DFT results

DFT (PBEsol) gives Mo₂VZr₂ (R-3m, #166) a formation energy of 0.1 eV/atom.
DFT-LDA predicts that V₂GaInO₈ (C2/m, #12) has a formation energy of -2.4 eV/atom.
r2SCAN+D3(BJ)+SOC predicts that Pt₂TaS₃Se₃ (Cm, #8) (remark: doubtful: it includes the strain energy of another functional's geometry) has a formation energy of -0.6 eV/atom.
DFT-LDA gives delafossite InAgO₂ (R-3m, #166) (remark: doubtful: it includes the strain energy of another functional's geometry) a formation energy of -1.3 eV/atom.
SevenNet-l3i5 (machine-learned potential) predicts that Zn₂Cd₃Se₄Te (Imm2, #44) has a formation energy of -0.6 eV/atom.
DFT (PBEsol) predicts that rhombohedral FeBiO₃ has a formation energy of -1.3 eV/atom.
OFR2 predicts that SnCoFeMn (Pmmm, #47) has a formation energy of 0.0 eV/atom.
PET-OMat-S (machine-learned potential) predicts that SrAg₄P₂ (R-3m, #166) has a formation energy of -0.3 eV/atom.
PET-OMat-S (machine-learned potential) predicts that TlAu₂Y (Fm-3m, #225) has a formation energy of -0.5 eV/atom.
DFT-LDA gives OsSc₂Mg₃ (P4/mmm, #123) a formation energy of -0.2 eV/atom.
DFT-LDA gives TiTa₂ZrSi₂ (Cm, #8) (remark: doubtful: it includes the strain energy of another functional's geometry) a formation energy of -0.7 eV/atom.
LAK gives In₄AgCu (P4/mmm, #123) (remark: doubtful: it includes the strain energy of another functional's geometry) a formation energy of 0.0 eV/atom.
vdW-DF-C09 predicts that K₄H₂O₂BrCl (Pm, #6) has a formation energy of -1.8 eV/atom.
r2SCAN+rVV10 gives Ga4PAs2Sb (I-4) a formation energy of -0.4 eV/atom.
r2SCAN meta-GGA gives PtNa₂O₂ (P-3m1, #164) a formation energy of -0.7 eV/atom.
DFT (PBEsol) gives Al₃Ga₂N₃P₂ (R3m, #160) a formation energy of -0.6 eV/atom.
r2SCAN meta-GGA predicts that PdLaGeP (P4/nmm, #129) has a formation energy of -1.1 eV/atom.
r2SCAN+rVV10 predicts that K₂GeSeTe (P2₁/m, #11) has a formation energy of -0.9 eV/atom.
OFR2 gives AlMoB₄ (P6/mmm, #191) a formation energy of -0.1 eV/atom.
SG4 predicts that AuGaS2 (R-3m) has a formation energy of -0.4 eV/atom.
HSE06 hybrid DFT predicts that Ag₂SrSiSe₄ (I-42m, #121) has a formation energy of -0.9 eV/atom.
r2SCAN meta-GGA predicts that Pd₃Ti₃GeSi₂ (P-62m, #189) has a formation energy of -0.8 eV/atom.
r2SCAN+SOC predicts that Hf3InB (Pm-3m) has a formation energy of -0.4 eV/atom.
DFT (PBEsol) predicts that SnAg₂MnTe₄ (I-42m, #121) has a formation energy of 0.0 eV/atom.